DFT results

trigonal WMoSe₂Te₂ in P3m1, Sb_Se (next to 3 Mo), on 1 of 8 sublattice sites by r2SCAN meta-GGA (remark: doubtful: it includes the strain energy of another functional's geometry) => substitutional energy 1.99 eV
GeSi5N8 in Pm, neutral Ar interstitial, 28-atom cell by HSE06@PBE => calculated maximum bandgap in the neighbourhood of the Fermi energy 5.486 eV, calculated E_LUMO − E_HOMO 5.486 eV
monoclinic WTi₃C₄ in C2/m by SevenNet-l3i5 (machine-learned potential) => V/N 10.3 A^3/atom
Mg2PBr in R3m, (11-20) surface, 16.9 Å film by HSE06@PBE => IP 5.55 eV
tetragonal ZrSi₅N₈ in I-4, vanadium dopant on a silicon site (site 1 of 2), on 1 of 10 sublattice sites by mBJ => largest atomic spin magnetic moment 0.867 μB
orthorhombic Mg₄S₃Te in Amm2 by MACE-MPA-0 (machine-learned potential) => shear modulus (VRH average) 14.29 GPa, polycrystalline Young's modulus (Hill) 38.97 GPa, maximum zone-centre phonon frequency ω_max of the modelled cell 328.0 1/cm, Poisson's ratio from the Hill-averaged bulk and shear moduli 0.364, longitudinal acoustic velocity (polycrystalline average) 5.094 km s⁻¹, transverse wave speed cT in a polycrystalline solid 2.357 km s⁻¹
Hf₂ZrSnSe₄Te₃S, 2D sheet by GGA-PBE => calculated energy band gap 0.00 eV
Sn2Ge3 in C2/m, (100) surface, 18.7 Å film, hydrogen-capped by vdW-DF-C09 => work function Φ 4.40 eV